Calculations on the (041) surface of LaNi4Pt (Cmmm) with r2SCAN yield a workfunction of 3.75 eV.
Calculations on the (010) surface of TaSe5 (Cmcm) with r2SCAN+D4 yield a workfunction of 4.34 eV.
Calculations on the (1 1 0) surface plane of TaBeZn intermetallic (No. 74) with r2SCAN yield a workfunction of 4.01 eV.
With r2SCAN, we obtain for the (1 2 1) surface plane of NbSi (niobium silicide) (No. 71) a workfunction of 4.17 eV.
With r2SCAN, we obtain for the (0 2 -3) surface plane of Fe<sub>2</sub>Co<sub>13</sub> intermetallic (No. 2) a workfunction of 5.07 eV.
With r2SCAN+rVV10, we obtain for lead diselenide(3 0 1) surface (No. 140) a workfunction of 5.08 eV.
With r2SCAN+rVV10, we obtain for the (10-10) surface of HfTi3 (P63/mmc) a workfunction of 3.94 eV.
With r2SCAN, we obtain for the (01-1) surface of MnFe4Ga (P-1) a workfunction of 4.20 eV.
Calculations on Ni<sub>5</sub>GeP(0 0 1) surface (No. 123) (treated as non-magnetic) with r2SCAN yield a workfunction of 5.44 eV.
With r2SCAN+rVV10, we obtain for the (1 1 2) surface plane of BaAgInSn<sub>2</sub> intermetallic (No. 119) a workfunction of 3.98 eV.
Calculations on the (0 1 0) surface plane of BaIn intermetallic (No. 63) with r2SCAN yield a workfunction of 2.14 eV.
Calculations on C15 CaIr<sub>2</sub>(3 1 1) surface with r2SCAN yield a workfunction of 3.79 eV.
With r2SCAN, we obtain for the (0 6 1) surface plane of Th<sub>2</sub>Cu<sub>2</sub>Sn intermetallic (No. 65) a workfunction of 3.48 eV.
Calculations on the (110) surface of Fe3Ir2 (C2/m) with r2SCAN yield a workfunction of 3.96 eV.
With r2SCAN, we obtain for the (0 0 1) surface plane of Ta<sub>5</sub>Be<sub>2</sub>As (tantalum beryllium arsenide) (No. 140) a workfunction of 4.22 eV.
With r2SCAN, we obtain for the (2 1 0) surface plane of Ho<sub>2</sub>CdGe<sub>2</sub> (holmium cadmium germanide) (No. 127) a workfunction of 4.14 eV.
With r2SCAN, we obtain for the (1 1 3) surface plane of Nb<sub>3</sub>WMo<sub>6</sub> intermetallic (No. 11) a workfunction of 4.52 eV.
Calculations on cubic Laves phase SrAl<sub>2</sub>(3 3 1) surface with r2SCAN yield a workfunction of 2.86 eV.
With r2SCAN, we obtain for the (1 1 0) surface plane of ZrAu<sub>2</sub> intermetallic (No. 139) a workfunction of 4.39 eV.
With r2SCAN, we obtain for the (331) surface of TaMn3 (Fm-3m) a workfunction of 4.04 eV.
Calculations on the (01-15) surface plane of Sm<sub>2</sub>Rh<sub>3</sub>Ge (samarium rhodium germanide) (No. 166) with r2SCAN yield a workfunction of 3.41 eV.
With r2SCAN, we obtain for the (110) surface of Li2PdAl (F-43m) a workfunction of 3.84 eV.
With r2SCAN, we obtain for the (1 0 1) surface plane of Sc<sub>2</sub>Ir<sub>5</sub>BeB<sub>2</sub> (scandium iridium beryllium boride) (No. 127) a workfunction of 3.91 eV.
Calculations on the (010) surface of HfTa2C3 (Immm) with r2SCAN yield a workfunction of 3.34 eV.